gaseous c-C6H12, name: cyclohexane by ωB97X-D3(BJ) -> Hirshfeld charge on each CH2 group 0.00 e